Simulation summary

InAl3As4 (Pmmm) by DFT (PBEsol) => density of states within about 0.4 eV of the Fermi level 0.428 states/eV per atom, energy relative to the I4/mmm order -9.910 meV/atom
YWO4 (I41/a), at 12 GPa by rMS-RPBEl => density of states within about 0.4 eV of the Fermi level 0.611 states/eV per atom
WMo2TiSe8 (P3m1), [11-20] axis strained uniaxially by +1.2% by HSE06+D3(BJ) => density of states within about 0.4 eV of the Fermi level 0.084 states/eV per atom, energy relative to the unstrained cell 1.535 meV/atom, uniaxial stress, positive in tension 2.128 GPa
CGe8Si3 (P3m1) by DFT (PBEsol) => density of states within about 0.4 eV of the Fermi level 0.123 states/eV per atom
V2Ti3Hf2N7 (R3m) by r²SCAN+rVV10 => density of states within about 0.4 eV of the Fermi level 0.490 states/eV per atom
Nb2VPt (P42/mmc), spins ferromagnetic by DFT (r2SCAN) => density of states within about 0.4 eV of the Fermi level 0.895 states/eV per atom, spin polarisation near the Fermi level 12.99 %, largest spin moment on one atom 0.818 μB
Ni5Al6 (Immm) by PBEsol+SOC => density of states within about 0.4 eV of the Fermi level 0.402 states/eV per atom
ordered Hf0.5Zr0.5Ga (C2) by BEEF-vdW => density of states within about 0.4 eV of the Fermi level 0.608 states/eV per atom
Cd3S2Te (P-3m1) by optB88-vdW => density of states within about 0.4 eV of the Fermi level 0.202 states/eV per atom
FeS2I (C2/m) by SOGGA => density of states within about 0.4 eV of the Fermi level 0.832 states/eV per atom, largest spin moment on one atom 0.427 μB
TaS2 (Pa-3) by HSE12s => density of states within about 0.4 eV of the Fermi level 0.635 states/eV per atom
CoPtO4 (I41md), FM by DFT (PBEsol) => density of states within about 0.4 eV of the Fermi level 0.638 states/eV per atom, spin polarisation near the Fermi level -7.63 %, largest spin moment on one atom 0.863 μB
SrMgNiPdSi2 (P21/m) by DFT (r2SCAN) => density of states within about 0.4 eV of the Fermi level 0.422 states/eV per atom, energy relative to the P2/m order 0.794 meV/atom
NbPt3S3Se5 (P3m1), [0001] axis strained uniaxially by +2.25% by r²SCAN+D3(BJ) => density of states within about 0.4 eV of the Fermi level 0.292 states/eV per atom, energy relative to the unstrained cell 0.727 meV/atom, uniaxial stress, positive in tension 0.502 GPa
NbMo3Se7Te (P3m1) by r²SCAN+D3(BJ) => density of states within about 0.4 eV of the Fermi level 0.248 states/eV per atom
Zr3RuZn2 (I4/mmm), I4/mmm configuration, 56% heteroatomic pairs by DFT (r2SCAN) => density of states within about 0.4 eV of the Fermi level 0.489 states/eV per atom, energy relative to the P4/mmm order 27.64 meV/atom
ordered Al0.5In0.5Bi2Se4 (P2/m), uniaxial ε_[100] = +2%, ε⊥ = 0 by DFT (PBEsol) (remark: doubtful: it relaxed to a cell whose proportions differ from the given one's by over 8%) => density of states within about 0.4 eV of the Fermi level 0.396 states/eV per atom, energy relative to the unstrained cell 2.615 meV/atom, uniaxial stress, positive in tension 1.590 GPa
In5AlN3As3 (P3m1), same cell size and shape as In5AlN3P3 by DFT (r2SCAN) => density of states within about 0.4 eV of the Fermi level 0.069 states/eV per atom
ordered TiSe1.5Te0.5 (P-6m2), [0001] axis strained uniaxially by +2.4% by HSEsol => density of states within about 0.4 eV of the Fermi level 0.297 states/eV per atom
SrRu2GeAs (Cm) by DFT (PBEsol) (remark: doubtful: it relaxed to a cell whose proportions differ from the given one's by over 8%) => density of states within about 0.4 eV of the Fermi level 0.490 states/eV per atom, energy relative to the I4mm order 4.927 meV/atom
SnSi4C (P3m1) by DFT (r2SCAN) => density of states within about 0.4 eV of the Fermi level 0.192 states/eV per atom
ZrMn2Zn3 (P4/mmm), -3% biaxial strain in (001), no Poisson relaxation by DFT (r2SCAN) => density of states within about 0.4 eV of the Fermi level 0.480 states/eV per atom, largest spin moment on one atom 3.786 μB, energy relative to the unstrained cell 19.16 meV/atom, mean in-plane stress, positive in tension -7.022 GPa
Cr2NiAu (P4/mmm) by DFT (r2SCAN) => density of states within about 0.4 eV of the Fermi level 1.184 states/eV per atom, largest spin moment on one atom 3.407 μB
Rb2NaTa3Se9 (P-3m1) by vdW-DF-C09 => density of states within about 0.4 eV of the Fermi level 0.391 states/eV per atom
NbW3Ni4Ge4 (Pm), +1.5% isotropic strain within the (001) plane by optB88-vdW => density of states within about 0.4 eV of the Fermi level 0.484 states/eV per atom
Ta2TiSi3C6 (P3m1), +3% biaxial strain in the (11-20) plane, other dimensions held by DFT (r2SCAN) (remark: doubtful: the average over energy may be far from the value at the Fermi level itself, and can even change the other way) => density of states within about 0.4 eV of the Fermi level 0.293 states/eV per atom
CrPt (P4/mmm) by r²SCAN+SOC => density of states within about 0.4 eV of the Fermi level 0.918 states/eV per atom, largest spin moment on one atom 2.668 μB, largest orbital moment on one atom, in size 0.027 μB; vs experiment: CrPt (CuAu (L1_0) type, P4/mmm): ordered moment 2.24 μB (for Cr, 298 K, neutron diffraction)
NbHfPt2Se8 (C2/m), same cell size and shape as NbHfPt2S8 by rev-vdW-DF2 => density of states within about 0.4 eV of the Fermi level 0.309 states/eV per atom
ordered Ta0.25Nb0.75AsSe (C2), at 10 GPa by hybrid DFT (HSE06) => density of states within about 0.4 eV of the Fermi level 0.407 states/eV per atom
Ti2RuNi2Si5 (I4mm), I4mm order with 69% unlike pairs by r²SCAN+rVV10 => density of states within about 0.4 eV of the Fermi level 0.447 states/eV per atom, energy relative to the P4/mmm order 9.121 meV/atom
ordered Si1.5Sn0.5C (P3m1), +0.75% isotropic strain within the (0001) plane by DFT (PBEsol) => density of states within about 0.4 eV of the Fermi level 0.133 states/eV per atom, energy relative to the unstrained cell 1.456 meV/atom, mean in-plane stress, positive in tension 2.014 GPa
HfNbO4 (P-421m) by LDA+U => density of states within about 0.4 eV of the Fermi level 0.558 states/eV per atom